Calculations on CsInAs (C2/m) with r²SCAN yield a mean atomic volume of 36.0 Å^3/atom.

Calculations on Pd3Al2Sn3 (R-3m) with r²SCAN yield a formation energy of -0.18 eV/atom.